First-principles data

compound; symmetry; functional; cross-section σ at the first nitrogen K-edge NEXAFS peak with a full 1s hole [Mb]; position of the lowest-energy peak in the nitrogen K-edge X-ray absorption spectrum calculated with a full 1s core hole [eV]; position of the first maximum in the first derivative of the full-core-hole N K-edge XAS spectrum [eV]; energy of the strongest N K-edge peak (full core hole) [eV]
Y4NCl5; #12; r2SCAN, with a whole hole; 2.243; 398.4; 397.9; 398.4